Simulation summary

## MgZn7Se8 in F-43m, Ru on Mg's site, an ordered alloy
DFT-r2SCAN results
Ru–Se nearest-neighbour bond length for charge +2: 2.37 Å
off-centre displacement of the Ru atom at charge +2: 0.04 Å
Ru–Se nearest-neighbour bond length for charge +1: 2.40 Å
off-centre displacement of the Ru atom at charge +1: 0.07 Å
Ru–Se nearest-neighbour bond length for charge -1: 2.50 Å
off-centre displacement of the Ru atom at charge -1: 0.01 Å